An O atom (neighbours Zn at 1.89 Å (which has 4 O), Zn at 1.96 Å (4 O), Zn at 2.00 Å (5 O), Zn at 2.18 Å (5 O)) in In-Zn-O in the amorphous phase (In:Zn at. ratio 1:5) (defect-free, quenched sample 4, 1 eV broadening, energy scale calibrated to ZnO's measured peak) was studied in LAK with a full core hole on r²SCAN geometries (remark: such values missed their lab check; a learned potential made the glass), where its leading-edge position of the O K-edge XAS at σ_abs = 0.25 Mb equals 531.90 eV, its center of mass of the O K-edge XAS spectrum between 528 and 548 eV equals 538.53 eV, its O K-edge NEXAFS peak position (1st of 3) equals 535.2 eV, its position of the 2nd of 3 oxygen K-edge absorption peaks equals 538.4 eV and its O K-edge absorption peak energy (3rd of 3 peaks) equals 544.0 eV.

A vacancy on N's site in wurtzite GaN [P63mc] (charge +3) was studied in HSE06 (partly with r²SCAN force constants) + T-matrix (remark: not checked against measurements; the defect's scattering is probably a little low; a charged defect's resonance can depend on the cell's size; a lower structure may have been missed; this charge state may not be the stable one), where its lowest resonance frequency in phonon scattering from the phase shifts, including broad resonances equals 3.4 THz.